DFT results

Within r2SCAN, Ru2LaP2 (I4/mmm) is found to have a formation energy of -1.2 eV per atom.

Li2MgTa2O7 (P-1) was studied in r2SCAN, where its formation energy equals -2.9 eV per atom.

SnAlBaH (P3m1) was studied in HSE06, where its formation energy equals -0.6 eV per atom.

Mn4CsP3 (P4/mmm) was studied in r2SCAN, where its formation energy equals -0.7 eV per atom.

TaLaN2S (P3m1) was studied in r2SCAN+rVV10, where its formation energy equals -1.6 eV per atom.

Cr2AlCoO6 (R3) was studied in PBE, where its formation energy equals -2.0 eV per atom.

Within r2SCAN, ScClF2 (P4/mmm) is found to have a formation energy of -3.6 eV per atom.

ZnFe2S4 (I-4) was studied in r2SCAN, where its formation energy equals -0.6 eV per atom.

MgIn2S4 (magnesium indium sulfide) (Imma) was studied in r2SCAN, where its formation energy equals -1.0 eV per atom.

CdBe4MgAs4 (R-3m) was studied in HSE06, where its formation energy equals -0.2 eV per atom.

AlGaSb2 (P-4m2) was studied in r2SCAN, where its formation energy equals -0.2 eV per atom.

Within r2SCAN, La2SrSe4 (I-42d) is found to have a formation energy of -2.4 eV per atom.